Simulation summary

## C₈H₁₀ (P2₁/c)
HSE06+D3 results
electron effective mass: 2.06 electron masses

## SiGeS₄ (P1)
r²SCAN results
electron effective mass: 1.36 electron masses

## Al3NO7 (R3m)
LDA results
remark: doubtful
electron effective mass: 6.68 electron masses

## BaP₂O₄H₄ (Ccce), +1% [001] uniaxial strain
HSE06+D3(BJ) results
electron effective mass: 0.71 electron masses

## CS₂ (P4₂/mnm), under 1 GPa
MGGAC results
electron effective mass: 1.07 electron masses

## Pb2CaB6O12 (R-3), -0.75% biaxial strain in the (0001) plane
rev-vdW-DF2 results
electron effective mass: 2.52 electron masses

## FrKNaP (P-3m1)
r²SCAN results
electron effective mass: 0.13 electron masses

## Ga₂F₃ (C2/m), under 16 GPa
LDA results
electron effective mass: 0.48 electron masses

## CaGeAs₂O₈ (C2/m)
MN12-L results
electron effective mass: 0.40 electron masses

## vacancy-ordered double perovskite PtCs₂I₆, under biaxial strain of -0.75% in the (111) plane
r²SCAN results
electron effective mass: 0.40 electron masses

## C6H8N2O2 (P21/c)
r²SCAN+D3(BJ) results
remark: doubtful: the cell may not be fully relaxed
electron effective mass: 2.60 electron masses

## beta-GaS, -1.5% [112̄0] uniaxial strain
MS1 results
electron effective mass: 0.50 electron masses

## Be₃MgSe₄ (P4̄3m), under biaxial strain of -1.5% in the (001) plane
GGA-PBEsol results
electron effective mass: 0.41 electron masses

## C₄H₇BrINS₂ (Cc)
r²SCAN results
electron effective mass: 4.92 electron masses

## HfTeSe₄ (P2/m)
LDA results
electron effective mass: 0.16 electron masses

## C₃H₇PO₂ (P1̄)
rVV10 results
remark: doubtful
electron effective mass: 5.33 electron masses